First-principles data

Crystal, Case, Method, Remark, Result
"Si(100)(2×1) with 0.5 ML OH and 0.5 ML H paired on each dimer, with OH confined to one side of the row", "Si atom (in SiH2; bonded to 2 H, and to O and Si of the surface) of reacted SiH2 (turned into H3OSi (with OH from the slab, on Si)), 0.85 nm⁻² coverage", r2SCAN ΔSCF on r2SCAN+rVV10 geometries, "its lab check passed, but had no case like this; the surface is metastable, as it has a lower form; other products may be lower", "binding energy Eb of the silicon 2p3/2 level with respect to the vacuum level of the surface without adsorbates (calibrated to one measured line) 105.02 eV; ΔEB(Si 2p3/2) relative to the substrate line 1.45 eV; Si 2p3/2 CLS in the initial-state approximation, relative to the substrate peak 0.17 eV; Si 2p3/2 core-level shift from the substrate line (final-state part only) 1.28 eV"
bare hexagonal La2O3(0001) surface, "Si atom (in SiH3; bonded to 3 H, and to O of the surface) of reacted Si2H6 (split into SiH3 (on O) and SiH3 (on La)), 0.83 nm⁻² coverage", r2SCAN ΔSCF on r2SCAN+rVV10 geometries, "its lab check passed, but had no case like this; other products may be lower; a little less sure, as it converged slowly", binding energy Eb of the silicon 2p3/2 level with respect to the vacuum level of the surface without adsorbates (calibrated to one measured line) 105.83 eV
Si-terminated bare CoSi2(111) surface (outermost trilayer Si-Co-Si), "surface Si atom (bonded to 3 Co and 3 Si, and to Cl of the adsorbate; 0.1 Å below the adsorbate-free surface's top heavy atom; one of 2 alike) beside reacted NbCl5 (split into Cl3Nb (on Co and Si) and 2 × Cl (on Si)), 0.91 nm⁻² coverage", RPBE ΔSCF on r2SCAN+rVV10 geometries, "its lab check passed, but had no case like this; other products may be lower", "Si 2p3/2 binding energy (referenced to the Fermi level, calibrated to one measured line) 99.79 eV; ΔEB(Si 2p3/2) relative to the substrate line 0.29 eV"
bare Ta(110) slab, "Si atom (in SiH; bonded to H, and to 4 Ta of the surface) of reacted SiH2I2 (split into SiH (on Ta), H (on Ta) and 2 × I (on Ta)), 0.81 nm⁻² coverage", PBEsol ΔSCF on r2SCAN+rVV10 geometries, "its lab check passed, but had no case like this; other products may be lower", "Si 2p3/2 binding energy (referenced to the Fermi level, calibrated to one measured line) 98.50 eV"
bare monoclinic-phase HfO2 (-111) substrate, "Si atom (bonded to H and 3 C) of intact adsorbed SiHMe3, 0.76 nm⁻² coverage", HSE06 ΔSCF on r2SCAN+rVV10 geometries, "its lab check passed, but had no case like this", binding energy Eb of the silicon 2p3/2 level with respect to the vacuum level of the surface without adsorbates (calibrated to one measured line) 106.07 eV
"(100) surface of Si0.5Ge0.5 with each dimer capped by OH at silicon and H at germanium, the groups alternating sides along the row", "surface Si atom (bonded to O, Si and Ge, and to C of the adsorbate; 1.5 Å below the adsorbate-free surface's top heavy atom) beside reacted CO (inserted into a surface Ge-Si bond), 0.82 nm⁻² coverage", PBEsol ΔSCF on r2SCAN+rVV10 geometries, one random arrangement of the alloy; other products may be lower, binding energy Eb of the silicon 2p3/2 level with respect to the vacuum level of the surface without adsorbates (calibrated to one measured line) 104.50 eV; ΔEB(Si 2p3/2) relative to the substrate line 0.73 eV
hydroxylated anatase TiO2(001) surface (4.7 terminal OH/nm²), "Si atom (bonded to 3 H and N, and to O of the surface) of intact adsorbed trisilylamine, 0.78 nm⁻² coverage", r2SCAN ΔSCF on r2SCAN+rVV10 geometries, "its lab check passed, but had no case like this; the real surface's full reconstruction is left out", binding energy Eb of the silicon 2p3/2 level with respect to the vacuum level of the surface without adsorbates (calibrated to one measured line) 106.61 eV
bare (0001)-oriented β-Si3N4 surface, "surface Si atom (bonded to 3 N, and to C of the adsorbate; 0.2 Å below the adsorbate-free surface's top heavy atom) beside intact adsorbed GaEt3, 0.67 nm⁻² coverage", r2SCAN ΔSCF on r2SCAN+rVV10 geometries, "its lab check passed, but had no case like this; the surface is metastable, as it has a lower form; partly dissociated, with a bond stretched by over 18%; at best metastable, as a reacted form is lower", "binding energy Eb of the silicon 2p3/2 level with respect to the vacuum level of the surface without adsorbates (calibrated to one measured line) 106.11 eV; ΔEB(Si 2p3/2) relative to the substrate line -0.69 eV; Si 2p3/2 CLS in the initial-state approximation, relative to the substrate peak -0.64 eV; Si 2p3/2 core-level shift from the substrate line (final-state part only) -0.05 eV"
hydroxylated m-ZrO2(-111) at a bridging OH coverage of 4.5 nm⁻², "Si atom (bonded to 2 H and 2 Cl, and to 2 O of the surface) of intact adsorbed SiH2Cl2, 0.75 nm⁻² coverage", r2SCAN ΔSCF on r2SCAN+rVV10 geometries, "its lab check passed, but had no case like this; at best metastable, as a reacted form is lower; a bond of the surface opens", binding energy Eb of the silicon 2p3/2 level with respect to the vacuum level of the surface without adsorbates (calibrated to one measured line) 106.27 eV
(111)-oriented TiN with one NH on every N site of the next growth layer, "Si atom (in Cl3Si; bonded to 3 Cl, and to N of the surface) of the adsorbed product of the step N-H* + SiCl4 → N-SiCl3* + HCl, 1.08 nm⁻² coverage", r2SCAN ΔSCF on r2SCAN+rVV10 geometries, "its lab check passed, but had no case like this; an idealized termination; the product may have lower forms", "Si 2p3/2 binding energy (referenced to the Fermi level, calibrated to one measured line) 102.95 eV"
bare C54-phase TiSi2(001), "surface Si atom (bonded to 2 Si and 4 Ti, and to C of the adsorbate; 0.1 Å below the adsorbate-free surface's top heavy atom) beside intact adsorbed CH2, 0.64 nm⁻² coverage", r2SCAN ΔSCF on r2SCAN+rVV10 geometries, "its lab check passed, but had no case like this; the thin slab distorts; the surface is metastable, as it has a lower form", "Si 2p3/2 binding energy (referenced to the Fermi level, calibrated to one measured line) 99.43 eV; ΔEB(Si 2p3/2) relative to the substrate line 0.45 eV; Si 2p3/2 CLS in the initial-state approximation, relative to the substrate peak 0.44 eV; Si 2p3/2 core-level shift from the substrate line (final-state part only) 0.01 eV"
"bare (010) surface of NiSi (space group Pnma, b < a and b < c)", "surface Si atom (bonded to 4 Ni, and to N of the adsorbate; level with the adsorbate-free surface's top heavy atom) beside intact adsorbed pyrrole, 0.89 nm⁻² coverage", RPBE ΔSCF on r2SCAN+rVV10 geometries, "its lab check passed, but had no case like this; the thin slab distorts; the surface is metastable, as it has a lower form", "Si 2p3/2 binding energy (referenced to the Fermi level, calibrated to one measured line) 99.90 eV; ΔEB(Si 2p3/2) relative to the substrate line 0.22 eV"